Crystal, Symmetry, Method, Computed band gap [eV]
Ag2BeSnSe4, "I-4, no. 82", HSE06, 1.4